{"compound": "InP", "system": "substitutional La impurity at the In site (La_In)", "method": "HSE06", "remark": "this charge state isn't settled", "distance from the La atom to its nearest neighbour, P (charge 0) [Å]": 2.75, "displacement of the La atom from the lattice site (charge 0) [Å]": 0.33}